Q: What does DFT (LDA) give for N-site O (O_N) (next to 4 Ta and 2 W) in Ta3VW2N6 (space group Pmm2, #25) (16.7% O)?
A: The density of states within about 0.4 eV of the Fermi level is 0.486 states/eV per atom.

Task: estimate the DFT-PBE result for Pd-site Co (Co_Pd) in LiPdGa2 (space group Fm-3m, #225) (1 in 8).
Answer: density of states within about 0.4 eV of the Fermi level 0.269 states/eV per atom

Task: estimate the DFT-PBE result for C-site N (N_C) (site 1 of 2) in Si2CGe (space group P3m1, #156) (1 in 8) (remark: doubtful).
Answer: density of states within about 0.4 eV of the Fermi level 0.190 states/eV per atom

Q: What does DFT-PBE give for P substituting for Ge (next to 4 Sn) in Sn3Ge2Si (space group P3m1) (12.5% P)?
A: The density of states within about 0.4 eV of the Fermi level is 0.145 states/eV per atom.

Task: estimate the DFT-PBE result for a neutral As vacancy (V_As) (site 4 of 6) in ordered ZrAs1.5P0.5 (space group Pm, #6) (24-atom cell).
Answer: density of states within about 0.4 eV of the Fermi level 0.320 states/eV per atom

Q: What does DFT (LDA) give for Ta3AlC2 MAX phase?
A: The density of states within about 0.4 eV of the Fermi level is 0.201 states/eV per atom.

Q: What does DFT-PBEsol give for F-site O (O_F) in cubic elpasolite Rb2KVF6 (16.7% O)?
A: The density of states within about 0.4 eV of the Fermi level is 0.077 states/eV per atom, the spin polarisation near the Fermi level is 99.54 %, the net spin moment of the cell is 1 μB and the largest spin moment on one atom is 0.973 μB.

Q: What does DFT-PBE give for a neutral Al vacancy (V_Al) (next to 8 Al, 3 Nb and 1 Ta) in ordered Ta0.5Nb0.5Al3 (space group C2/m, #12) (24-atom cell)?
A: The density of states within about 0.4 eV of the Fermi level is 0.390 states/eV per atom.

Task: estimate the WC result for O-site F (F_O) in HfZrS3O (space group Amm2, #38) (1 in 4).
Answer: density of states within about 0.4 eV of the Fermi level 0.133 states/eV per atom

Task: estimate the revTPSS result for a neutral Ti interstitial in TiAs (space group P63/mmc) (32-atom cell).
Answer: density of states within about 0.4 eV of the Fermi level 0.587 states/eV per atom

Q: What does PW91 give for Hf substituting for Zr in ZrTi2N3 (space group P-3m1) (1 in 4)?
A: The density of states within about 0.4 eV of the Fermi level is 0.370 states/eV per atom.

Task: estimate the DFT-PBEsol result for a neutral Zn vacancy (V_Zn) in beta-BaZn2As2 (space group I4/mmm, #139) (25-atom cell).
Answer: density of states within about 0.4 eV of the Fermi level 0.284 states/eV per atom

Task: estimate the DFT-r2SCAN result for Y-site Sc (Sc_Y) in YB2C2 (space group P4/mbm, #127) (1 in 8).
Answer: density of states within about 0.4 eV of the Fermi level 0.170 states/eV per atom

Task: estimate the MS2 result for TaRuCo2 (space group P4/mmm).
Answer: density of states within about 0.4 eV of the Fermi level 0.820 states/eV per atom

Q: What does DFT-PBEsol give for Li2PtOsO6 (space group R-3)?
A: The density of states within about 0.4 eV of the Fermi level is 0.414 states/eV per atom.

Q: What does DFT-PBE give for a neutral Cu vacancy in Zr2OsCu (space group P4/mmm) (32-atom cell)?
A: The density of states within about 0.4 eV of the Fermi level is 0.767 states/eV per atom.